Calculated properties

- Ru3Rh(100) slab in Imm2, t_film = 6.7 Å: DFT-HSE06 density of states within about 0.2 eV of the Fermi level 0.709 states/eV per atom
- Ti2VIr3 in P4/mmm, (101) surface, 11.0 Å film: DFT-PBEsol density of states within about 0.2 eV of the Fermi level 0.746 states/eV per atom
- Zr2Sn in P63/mmc: DFT-HSE06 (remark: doubtful) density of states within about 0.2 eV of the Fermi level 0.193 states/eV per atom
- Nb4RhPt3(110) slab in P4/mmm, t_film = 9.9 Å: r2SCAN+SOC density of states within about 0.2 eV of the Fermi level 0.835 states/eV per atom
- TiGa2, (001) slab, ~12 Å thick, outermost Ga replaced by Ge: DFT-r2SCAN density of states within about 0.2 eV of the Fermi level 0.474 states/eV per atom
- Hf2Mo3Si4(010) slab in P21/c, t_film = 10.0 Å: DFT-PBEsol density of states within about 0.2 eV of the Fermi level 0.549 states/eV per atom
- Ca2Au2Zn(100) slab in P4/mbm, t_film = 11.0 Å: DFT (LDA) (remark: doubtful) density of states within about 0.2 eV of the Fermi level 0.473 states/eV per atom
- RuFe2Al3 in P4/mmm: HISS density of states within about 0.2 eV of the Fermi level 0.258 states/eV per atom, spin polarisation near the Fermi level -9.40 %, largest spin moment on one atom 2.635 μB
- HfTi2Si2(101) slab in P4/mbm, t_film = 6.0 Å: r2SCAN+SOC density of states within about 0.2 eV of the Fermi level 0.789 states/eV per atom
- Sr4Ca3, (110) slab, approx. thickness: 10 Å, orientation: {110} (parent cubic basis), substitution: Sc for outermost Ca: DFT-r2SCAN density of states within about 0.2 eV of the Fermi level 2.024 states/eV per atom
- Co2AgCu2Al5(010) slab in Cm, t_film = 4.0 Å: DFT-PBEsol density of states within about 0.2 eV of the Fermi level 0.641 states/eV per atom
- HfTaSi(001) slab in I4/mmm, t_film = 14.5 Å: DFT-r2SCAN density of states within about 0.2 eV of the Fermi level 0.489 states/eV per atom
- Ni4Zn in I4/m, (110) surface, 3.9 Å film: vdW-DF2 density of states within about 0.2 eV of the Fermi level 1.487 states/eV per atom, spin polarisation near the Fermi level -67.43 %, largest spin moment on one atom 0.565 μB
- La3AuAl3Si2(10-10) slab in P-62m, t_film = 18.7 Å: HISS density of states within about 0.2 eV of the Fermi level 0.359 states/eV per atom
- Ba2GaSe(001) slab in Cmcm, t_film = 9.1 Å: DFT-PBEsol density of states within about 0.2 eV of the Fermi level 0.528 states/eV per atom
- Mn3Co in P63/mmc, (0001) surface, 7.8 Å film: DFT (LDA) density of states within about 0.2 eV of the Fermi level 1.348 states/eV per atom